Pd4CuAu in P4/mmm; r²SCAN (remark: metallic, and in good metals electrons carry most of the heat); carrier thermal conductivity at 300 K according to the Wiedemann–Franz law: 93 W/m·K; Pugh's ductility index (B/G): 3.85; longitudinal acoustic velocity: 4.30 km s⁻¹; transverse acoustic velocity: 1.89 km s⁻¹; average speed of sound: 2.13 km s⁻¹; Debye temperature: 259 K; κph,min: 0.75 W/m·K
Hf3Si2 in P4/mbm; r²SCAN (remark: metallic, and in good metals electrons carry most of the heat); carrier thermal conductivity at 300 K according to the Wiedemann–Franz law: 21 W/m·K; Pugh's ductility index (B/G): 1.42; longitudinal acoustic velocity: 5.15 km s⁻¹; transverse acoustic velocity: 3.10 km s⁻¹; average speed of sound: 3.43 km s⁻¹; Debye temperature: 390 K; κph,min: 0.92 W/m·K
Sc2Fe3Si in P63/mmc; r²SCAN (remark: metallic, and in good metals electrons carry most of the heat); carrier thermal conductivity LσT at 300 K calculated with PBEsol: 11 W/m·K; Pugh's ductility index (B/G): 1.41; longitudinal acoustic velocity: 6.71 km s⁻¹; transverse acoustic velocity: 4.05 km s⁻¹; average speed of sound: 4.48 km s⁻¹; Debye temperature: 547 K; κph,min: 1.4 W/m·K
Sc4P3Se in Cmmm; r²SCAN (remark: metallic, and in good metals electrons carry most of the heat); carrier thermal conductivity at 300 K according to the Wiedemann–Franz law: 50 W/m·K; Pugh's ductility index (B/G): 1.42; longitudinal acoustic velocity: 7.14 km s⁻¹; transverse acoustic velocity: 4.31 km s⁻¹; average speed of sound: 4.76 km s⁻¹; Debye temperature: 530 K; κph,min: 1.2 W/m·K